rhombohedral sodium bismuth titanate (space group R3), +2.4% biaxial strain parallel to (0001) by PBEsol+U → E$_{strain}$ 13.28 meV per atom, average in-plane normal stress (+ tensile, − compressive) 7.497 GPa